## tetragonal HoThSbO2 (P4/nmm)
DFT (r2SCAN) results
energy of formation: -3.02 eV/atom

## K2MoO4(CO2) (C2)
DFT (PBEsol) results
energy of formation: -1.87 eV/atom

## monoclinic ZnSnGeO5 (C2/c)
hybrid DFT (HSE06) results
energy of formation: -1.65 eV/atom

## tetragonal Zr5Si3 (I4/mcm)
DFT (r2SCAN) results
energy of formation: -0.84 eV/atom
observed: Zr5Si3 (P63/mcm): formation enthalpy -613 kJ/mol

## orthorhombic NaIn(CO3)2 (Pbca)
hybrid DFT (HSE06) results
energy of formation: -1.62 eV/atom

## rhombohedral K2Cu5P3 (R3m)
r2SCAN+rVV10 results
energy of formation: -0.27 eV/atom

## hexagonal EuPt4B (P6/mmm)
DFT (r2SCAN) results
energy of formation: -0.76 eV/atom

## monoclinic Sr3MgGe2O8 (P21/c)
DFT (r2SCAN) results
energy of formation: -2.69 eV/atom

## trigonal KGeAs (P3m1)
r2SCAN+rVV10 results
energy of formation: -0.39 eV/atom

## perovskite NaCoF3
r2SCAN+U results
energy of formation: -2.63 eV/atom

## Zr5Sb3I (P63/mcm)
r2SCAN+rVV10 results
energy of formation: -0.62 eV/atom

## Sc2Ir5P2 (P4/mmm)
DFT (r2SCAN) results
energy of formation: -0.97 eV/atom

## orthorhombic ZrFeSi (Pnma)
DFT (r2SCAN) results
energy of formation: -0.70 eV/atom

## tetragonal MgZrNi2Bi2 (I-42d)
r2SCAN+rVV10 results
energy of formation: -0.42 eV/atom

## monoclinic P2TeO7 (P21/c)
r2SCAN+rVV10 results
energy of formation: -1.94 eV/atom
observed: P2TeO7 (phase not stated): formation enthalpy -1925.9 kJ/mol (298 K)

## ThCr2Si2-type BaPd2As2 (I4/mmm)
DFT (r2SCAN) results
energy of formation: -0.83 eV/atom

## cubic Cs3AuO (Pm-3m)
r2SCAN+rVV10 results
energy of formation: -0.78 eV/atom

## cubic Li2CdAl (F-43m), spin-unpolarized
DFT (r2SCAN) results
energy of formation: -0.23 eV/atom

## orthorhombic RaBaSi (Pnma)
hybrid DFT (HSE06) results
energy of formation: -0.27 eV/atom

## hexagonal YGe2Br4F3 (P-6m2)
r2SCAN+rVV10 results
energy of formation: -1.74 eV/atom

## hexagonal ZnC2 (P-6m2)
DFT-LDA results
energy of formation: 0.04 eV/atom

## Pb2(BO3)F (P63/m)
DFT (r2SCAN) results
energy of formation: -2.06 eV/atom

## HgBrCl (Cmc21)
r2SCAN+rVV10 results
energy of formation: -0.69 eV/atom

## monoclinic PdGe2Se2S2 (P2/m)
r2SCAN+rVV10 results
energy of formation: -0.36 eV/atom

## tetragonal ThAu2Be2 (I4/mmm)
DFT (r2SCAN) results
energy of formation: -0.37 eV/atom

## NaAu4Al4 (I422)
DFT (PBEsol) results
energy of formation: -0.44 eV/atom

## orthorhombic P2O3 (Fdd2)
hybrid DFT (HSE06) results
energy of formation: -1.58 eV/atom
observed: P4O6 (P21/m): formation enthalpy -1640 kJ/mol (298 K, relative to white phosphorus)

## cubic SrAu5 (F-43m)
DFT (r2SCAN) results
energy of formation: -0.45 eV/atom

## triclinic Hg2MoO4·H2O (P1)
r2SCAN+rVV10 results
energy of formation: -1.26 eV/atom

## orthorhombic BaCaSi (Pnma)
DFT (r2SCAN) results
energy of formation: -0.54 eV/atom

## tetragonal RaGa2Te4 (I422)
r2SCAN+rVV10 results
energy of formation: -0.90 eV/atom

## tetragonal Li2ReRuP2 (P-4m2)
DFT (r2SCAN) results
energy of formation: -0.57 eV/atom